compound  symmetry  system  theory  remark  result
Ru-site Ta in amorphous Ru₅₀Ti₅₀  -  mean of the per-site values  r2SCAN  a learned potential made the glass  Bader charge of Ta 0.16 e; Ta Bader volume 18.3 Å³; magnetic moment of Ta 0 μB; distance from Ta to its nearest neighbor 2.52 Å
H-covered Ge(001)-2×1  -  reaction Si2H6(g) + H* → Si2H5* + H2(g) (exchange with a surface group; the molecule's Si atom gives one of its own H atoms to the leaving group, and takes the surface's) at a surface Sn atom next to Ge, 2.56 nm² surface cell  HSE06-D3(BJ)//r²SCAN+rVV10  not checked against measurements  binding energy before reaction (negative if bound) -0.53 eV; overall reaction energy, from separated reactants to separated products -0.71 eV; energy of reaction from isolated reactants to adsorbed products, before any product desorbs -0.79 eV; desorption energy E_des (gaseous product) 0.08 eV
In-site Al near the a-Al₂O₃/a-In₃GaZn₂O₈ interface  -  2.3 Å into the amorphous In3GaZn2O8 from interface 1, at a site bonded to 5 O, Fermi level at the VBM of amorphous In3GaZn2O8, against fcc Al and tetragonal In  HSE06  one site in one model; a hybrid's energy for a metal is a doubtful reference; not checked against measurements  formation energy (q = +2) -5.78 eV; formation energy (q = +1) -4.62 eV; formation energy (q = 0) -3.74 eV
Hf-site In near the a-HfO₂/a-In₂O₃ interface  -  6-coordinated site (all O) in amorphous HfO₂, 2.2 Å away from interface 1  r2SCAN  one site in one model; a metastable level in HSE06; the same calculation in HSE06 missed its lab check  Et − Ev (0/-1), a-In₂O₃ 0.39 eV
AlN (aluminium nitride)  -  (Ge_Al + Be_Al) complex, charge +1, spin 1/2, about C1 symmetry, nucleus: N with 4 Al at 1.89 to 1.90 Å, 2.88 Å from the atom with the most spin  r²SCAN on HSE06 geometries  in a test radical the isotropic part was over 25% off the all-electron value  isotropic part of the nitrogen-14 hyperfine tensor 4.56 MHz; axial part b of the ¹⁴N hyperfine interaction (A∥ = a_iso + 2b) 2.81 MHz
surface reaction HI(ads) + F(ads) → HF(ads) + I(ads) on Mo(110) bearing 10.7 preadsorbed F per nm²  -  surface cell area 1.12 nm²  RPBE//rev-vdW-DF2  not checked against measurements; an adsorbed state may be short-lived; the layer rearranges into a higher form than its reference, and a lower one may exist; the layer has a lower arrangement that the search missed  ΔrE for separately adsorbed species -1.07 eV
amorphous Ga-Zn oxide (Ga:Zn = 5:1)  -  Ga atom (bonded to 4 O; 3.90 Å from the defect) at interstitial H (charge +1; as a hydroxyl; nearest metals Ga at 2.3 Å, Ga at 2.8 Å, Ga at 2.9 Å, Zn at 2.9 Å and Ga at 3.1 Å)  r2SCAN  not checked against measurements; a learned potential made the glass; without the cell's charged background, about 0.2 eV higher per unit of positive charge; with the core hole its sign may differ  Ga 1s BE shift (initial state only) vs. mean Ga BE of the defect-free film -0.24 eV; initial-state Ga 1s core-level binding energy shift relative to the same atom in the defect-free structure -0.09 eV
parallel-stacked bilayer CdI₂ (AbC AbC)  -  anion positions in capital letters, lowest atomic plane first  HSE06 on r²SCAN+rVV10 geometries  not checked against measurements  calculated bandgap energy 3.33 eV
hydroxylated α-cristobalite SiO₂(101) (single silanols, 4.9 OH/nm²)  -  Co atom (in CoHO2; bonded to O, and to 2 O of the surface) of the adsorbed product of the step O-Co(C5H5)* + H2O2 → O-Co(OOH)* + CpH (earlier: CoCp2 binds at O-H and loses Cp as CpH), surface concentration Γ = 0.61 nm⁻²  r²SCAN on r²SCAN+rVV10 geometries  the product may have lower forms  atoms-in-molecules (AIM) charge on Co in the ground state 1.25 e; ground-state local spin moment of Co 2.57 μB
protonolysis reaction BBr₃(g) + CH₃CH₂OH(g) → BBr₂OCH₂CH₃(g) + HBr(g)  -  -  transition-state theory with Eckart tunneling on PW6B95-D3(BJ)//ωB97X-D3(BJ)  the same calculation in ωB97M-V missed its lab check on rates  decadic logarithm of the reaction rate constant in cm³ per molecule per second at 100 °C in the high-pressure limit -15.7; decadic logarithm of the reaction rate constant in cm³ per molecule per second at 200 °C in the high-pressure limit -15.5; decadic logarithm of the reaction rate constant in cm³ per molecule per second at 300 °C in the high-pressure limit -15.4; decadic logarithm of the reaction rate constant in cm³ per molecule per second at 400 °C in the high-pressure limit -15.2
(2×2)-O/Ru(0001) (0.25 ML, hcp hollow)  -  surface Ru atom (bonded to H, O and 9 Ru; 1.2 Å below the adsorbate-free surface's top heavy atom; one of 2 alike) beside reacted SiH2(NEt2)2 (split into C8H20N2Si (on O and Ru) and 2 × H (on Ru)), surface concentration Γ = 0.57 nm⁻²  RPBE ΔSCF on r²SCAN+rVV10 geometries  its lab check passed, but had no case like this; other products may be lower  EB(Ru 3d5/2) (EF = 0, calibrated to one experimental line) 280.02 eV; EB(Ru 3d5/2) − EB(substrate Ru 3d5/2) 0.03 eV
gaseous BHCl  -  name: chlorohydridoboron  binary-encounter-Bethe (BEB) theory on Hartree-Fock orbitals with an ωB97M-V threshold  this method missed its lab check  peak total electron-impact ionisation cross-section 5.52 Å²
bare, unpassivated (110) GaAs  -  Pt atom (bonded to 4 C, and to As of the surface) of intact adsorbed Pt(MeCp)Me3, surface concentration Γ = 0.74 nm⁻²  r²SCAN on r²SCAN+rVV10 geometries  partly dissociated, with a bond stretched by over 18%  atoms-in-molecules (AIM) charge on Pt in the ground state 0.39 e; Bader charge on Pt in the core-hole state, including the charge of the hole 0.37 e; Bader electrons gained by the adsorbate upon core-hole creation (overestimates the charge transfer) 0.37
the aqueous reaction HF + Si(OH)3(SiH2SiH3) → SiF(OH)3 + Si2H6  -  undissociated molecules at 1 mol/L in pure water, no explicit solvent  PBE0-D3(BJ)/SMD//B3LYP-D4  checked against only a few measurements; the continuum hydrates HF too weakly  ΔG_rxn at 25 °C -139.9 kJ/mol
second intermediate in the aqueous cleavage of the Sc-O bond of Sc(OH)2(H2O)-OSi(OH)3 (a cluster model of a silicate of Sc) by F⁻  -  3 further explicit waters, etchant at 1 mol/L, a path on which the metal first binds the new group; at this point: with the bond whole and a new group other than water on the metal  B3LYP-D4/C-PCM  -  Sc–O(leaving group) distance 2.367 Å; new Sc–F bond length 1.945 Å; ∠(new ligand–central atom–leaving group) 174 °
single Sc-for-Rh substitution 2.3 Å under the mixed Al–Rh termination of RhAl(110)  -  -  rev-vdW-DF2  -  height of Sc relative to the top atomic plane of the clean surface -1.85 Å; Sc offset from the lattice site 0.40 Å; shortest Sc–Rh distance 2.60 Å; shortest Sc–Al distance 2.73 Å; Bader charge on Sc 1.26 e; maximum atomic displacement d_max in the host 0.46 Å
C on O's site with added H near the interface of amorphous Al2O3 on amorphous InGa3Zn2O8  -  5.9 Å into the amorphous InGa3Zn2O8 from interface 1  r2SCAN  one site in one model; shallow levels aren't counted; the passivant doesn't stay bonded at the defect; includes a wider rearrangement of the stack; its depth differs with its charge  stable charge state across the a-InGa₃Zn₂O₈ band gap 7 e
rearranged form of bare monoclinic HfO2(001), then modified (O replaced by 2 Br: 0.9 per nm²)  -  recoil ejection of HfBr from the surface, kick along the outward normal to the group HfBr as a whole with ligands that it shared with its neighbours, which has 4 Hf-O and 1 Hf-Br bonds to the surface and whose Hf lies 1.93 Å below the highest atom, 1.06 nm² cell at 0 K, one trajectory after a recoil of 22.05 eV, the departing fragment being the kicked atoms with any ligands that hung on them, less any that have broken away  r²SCAN molecular dynamics  -  force pulling the departing fragment back at t = 118.91 fs 2.35 eV/Å; force pulling the departing fragment back at t = 142.34 fs 4.64 eV/Å; force pulling the departing fragment back at t = 175.34 fs 1.91 eV/Å; force pulling the departing fragment back at t = 211.34 fs -0.74 eV/Å; force pulling the departing fragment back at t = 250.34 fs 0.72 eV/Å
GaN (gallium(III) nitride)  -  (Mn_Ga + As_N) complex, charge -1, spin 5/2, about C3v symmetry, nucleus: Ga with 4 N at 1.90 to 1.99 Å, 2.84 Å from the atom with the most spin, mean of 3 alike  HSE06  the isotropic part lacks core polarization  A_iso(⁶⁹Ga) 1.43 MHz; b(⁶⁹Ga) (axial hf term, A∥ = a + 2b) -0.51 MHz
α-Al₂O₃(0001) hydroxylated to 15.3 bridge-bonded OH per nm²  -  ordered monolayer of the silanetriol C6H3F5O3Si (O-H* + R-Si(OH)3 → O-Si(OH)2R* + H2O, R = pentafluorophenyl), packing density 3.41 molecules/nm², 2 per supercell  BEEF-vdW on rev-vdW-DF2 geometries  not checked against measurements; the silanes aren't cross-linked  energy of reaction per attached molecule starting from the unfunctionalised substrate and the gas (negative if downhill) 0.18 eV
β-Si3N4(10-10) with 4.5 NH2 and 4.5 NH per nm²  -  reaction N-H* + WF6 → N-WF5* + HF (first ligand exchange), 1.32 nm² cell  HSE06-D3(BJ)//r²SCAN+rVV10 with a ωB97M-V cluster correction  not checked against measurements; includes a rearrangement of the surface; other bonds change too  initial-state adsorption energy ΔE_ads (negative if energetically favourable) -1.27 eV
bare Cu(100) surface  -  surface Cu atom (bonded to 8 Cu, and to C of the adsorbate; 0.1 Å above the adsorbate-free surface's top heavy atom; one of 2 alike) beside the adsorbed product of the step ZnEt2 → ZnEt* + Et*, surface concentration Γ = 0.99 nm⁻²  RPBE ΔSCF on r²SCAN+rVV10 geometries  its lab check passed, but had no case like this; the product may have lower forms  EB(Cu 2p3/2) (EF = 0, calibrated to one experimental line) 932.55 eV; EB(Cu 2p3/2) − EB(substrate Cu 2p3/2) -0.27 eV
amorphous SiO₂ with an amorphous ZrO₂ overlayer  -  O atom (bonded to 3 Zr at 2.03 to 2.22 Å; 1.6 Å from the defect's centre; 1.9 Å into the amorphous ZrO2 from the interface) at an O vacancy (charge +2; 2.8 Å into the amorphous ZrO2 from the interface) in a stack  PBEsol ΔSCF on HSE06 geometries  atoms' shifts narrowly missed their lab check; one small model of the interface; includes a wider rearrangement of the stack; atoms move off their sites  core-level shift (CLS) of O 1s from its mean binding energy inside the pristine (defect-free) amorphous ZrO₂ 0.44 eV; initial-state contribution to the O 1s core-level shift relative to the mean line position inside defect-free amorphous ZrO₂ 0.43 eV; O 1s CLS, screening part (ref. mean line inside defect-free a-ZrO₂) 0.01 eV
cubic lanthanum(III) oxide  No. 206  Hf_La, at the 8a Wyckoff position with 6 O nearest neighbours, average distance 2.45 Å  HSE06  -  shortest Hf–O bond length, q = +1 2.16 Å; Hf off-site displacement, q = +1 0.00 Å; shortest Hf–O bond length, q = 0 2.11 Å; Hf off-site displacement, q = 0 0.01 Å